Calculated properties

Crystal & Symmetry & Functional & Local magnetic moment on Cu [μB] \\
\hline
C$_{12}$H$_{24}$Cl$_{2}$CuMn$_{2}$N$_{4}$O$_{8}$ & No. 2 & r2SCAN+rVV10 & 0.63 \\